DFT results

An O atom (bonded to 1 In and 2 Ga; to 1 In and 3 Ga without the defect; 2.52 Å from the defect) at an O vacancy (charge +2; the missing O was bonded to 2 In and 1 Ga; nearest metals Ga at 2.4 Å, In at 2.5 Å, In at 2.5 Å, Ga at 3.0 Å and Zn at 3.1 Å) in amorphous form of InGaZnO4 was studied in LAK on r2SCAN geometries (remark: such values missed their lab check; a learned potential made the glass), where its quadrupole coupling C_Q of ¹⁷O equals 3.63 MHz.